Computed values

With PW91, we obtain for rhombohedral BiSb₃Si₄O₁₄ (space group R3̄m, #166) a hole conductivity effective mass (directional harmonic mean) of 2.174 m₀.

With AM05, we obtain for tetragonal LaTaO₄ (space group P4̄m2, #115) a hole conductivity effective mass (directional harmonic mean) of 4.118 m₀.

Calculations on monoclinic HfSi₃O₈ (space group C2, #5) with DFT (PBEsol) (remark: doubtful) yield a hole conductivity effective mass (directional harmonic mean) of 2.165 m₀.

Calculations on rhombohedral ordered Ga₀.₅Al₁.₅O₃ (space group R3, #146) ((0001) plane strained biaxially by +2.4%, remaining dimensions unchanged) with DFT (PBE) yield a hole conductivity effective mass (directional harmonic mean) of 2.078 m₀, a strain-induced change in total energy of 17.14 meV atom⁻¹ and a mean biaxial stress (tension positive) of 12.43 GPa.

With AM05, we obtain for tetragonal ordered Na₂S₀.₅Se₀.₅ (space group P4/mmm, #123) (-2% isotropic strain within the (001) plane) (remark: doubtful) a hole conductivity effective mass (directional harmonic mean) of 1.508 m₀.

Calculations on hexagonal ordered Sn₀.₅Si₀.₅O₂ (space group P6₃mc, #186) (in the GeSiO₄ lattice) with LDA+U (remark: doubtful: this method may have relaxed the cell to another structure than the given one) yield a hole conductivity effective mass (directional harmonic mean) of 3.572 m₀.

With r2SCAN meta-GGA, we obtain for ZrSn3Se8 (space group P-3m1) (+1.5% biaxial strain in the (0001) plane) a hole conductivity effective mass (directional harmonic mean) of 0.470 m₀.

With DFT-LDA, we obtain for monoclinic YInGa₄Al₂N₈ (space group Pm, #6) (-1.2% axial strain in the [100] direction) a hole conductivity effective mass (directional harmonic mean) of 0.885 m₀.

Calculations on rhombohedral ordered Sc₀.₄In₀.₄Ga₀.₂N (space group R3m, #160) (+3% strain along the [0001] axis, no transverse cell relaxation) with DFT (PBEsol) yield a hole conductivity effective mass (directional harmonic mean) of 0.451 m₀, a strain-induced change in total energy of 12.22 meV atom⁻¹ and a uniaxial stress σ (positive in tension) of 11.32 GPa.

Calculations on trigonal GaAl₅P₃As₃ (space group P3m1, #156) (-2% isotropic strain within the (0001) plane) with r2SCAN+rVV10 yield a hole conductivity effective mass (directional harmonic mean) of 0.329 m₀.

With DFT (PBEsol), we obtain for monoclinic HfZr₂SiO₈ (space group C2/m, #12) (-1% axial strain in the [100] direction) a hole conductivity effective mass (directional harmonic mean) of 2.502 m₀, a strain-induced change in total energy of 0.566 meV atom⁻¹ and a uniaxial stress σ (positive in tension) of -1.415 GPa.

With DFT (PBE), we obtain for rhombohedral CoNiC₂O₆ (space group R3̄, #148) (remark: doubtful) a hole conductivity effective mass (directional harmonic mean) of 7.468 m₀.

Calculations on a sheet of As2S3 with DFT (PBEsol) yield a hole conductivity effective mass (directional harmonic mean) of 0.623 m₀.

With DFT-LDA, we obtain for orthorhombic ordered Na₀.₅Li₀.₅MgF₃ (space group Amm2, #38) (under an applied pressure of 5 GPa) a hole conductivity effective mass (directional harmonic mean) of 2.123 m₀.

With DFT (PBEsol), we obtain for tetragonal ordered W₀.₇₅Mo₀.₂₅O₃ (space group I4mm, #107) (under an applied pressure of 6 GPa) (remark: doubtful) a hole conductivity effective mass (directional harmonic mean) of 1.626 m₀.

Calculations on monoclinic CrPS₄ (space group C2/m, #12) ((001) plane strained biaxially by -2.25%, remaining dimensions unchanged) with DFT-LDA (remark: doubtful: the gap is so narrow that the bands may be inverted) yield a hole conductivity effective mass (directional harmonic mean) of 0.939 m₀.